Calculated properties

formula	space group	case	functional	remark	result
laitakarite (Bi4Se3)	-	Sc_Bi (6-fold site), on 1 of 16 sublattice sites	SCAN0	doubtful	calculated largest gap near EF 0.749 eV; calculated energy of the lowest unoccupied state relative to the highest occupied state 0.749 eV
orthorhombic barium calcium zinc sulfide (BaCaZnS3)	Cmcm, orthorhombic	-	rMS-RPBEl	-	calculated largest gap near EF 2.535 eV; calculated energy of the lowest unoccupied state relative to the highest occupied state 2.535 eV
InAl2Sb3	Cc	Pb substituting for In, 1 in 6	DFT (r2SCAN)	-	calculated largest gap near EF 0.457 eV; calculated energy of the lowest unoccupied state relative to the highest occupied state 0.000 eV
MgZnSn3O8	Cm	-	hybrid DFT (HSE06)	-	calculated largest gap near EF 3.699 eV; calculated energy of the lowest unoccupied state relative to the highest occupied state 3.699 eV
monoclinic indium niobate	-	Cu_In, 12.5% Cu doping	hybrid DFT (HSE06)	-	calculated largest gap near EF 2.491 eV; calculated energy of the lowest unoccupied state relative to the highest occupied state 2.072 eV; total spin moment per cell 2 Bohr magnetons; maximum local spin moment 1.119 Bohr magnetons
monoclinic strontium tungsten fluoride (SrWF5)	C2/c, monoclinic	O_F (site 3 of 3), on 1 of 20 sublattice sites	DFT (r2SCAN)	-	calculated largest gap near EF 0.201 eV; calculated energy of the lowest unoccupied state relative to the highest occupied state 0.000 eV
triclinic O14P4SrV2	P-1, triclinic	-	HISS	doubtful	calculated largest gap near EF 4.613 eV
cubic indium gallium aluminum nitride (InGa6AlN8)	F-43m, cubic	N_i×, 32-atom host supercell	hybrid DFT (HSE06)	-	calculated largest gap near EF 1.765 eV; calculated energy of the lowest unoccupied state relative to the highest occupied state 1.765 eV; total spin moment per cell 1 Bohr magnetons; maximum local spin moment 0.479 Bohr magnetons